Computed values

CdMnTe2 (R3m, No. 160), (11-20)-oriented surface, slab thickness = 4.6 Å by GGA-PBE (remark: not the ground state) -> surface energy 0.2 J/m2
HfSiO4 (hafnium(IV) silicate) (Cmmm, No. 65), (010)-oriented surface, slab thickness = 6.5 Å by PET-OMAD-S+D3(BJ) (machine-learned potential) -> surface energy 1.5 J/m2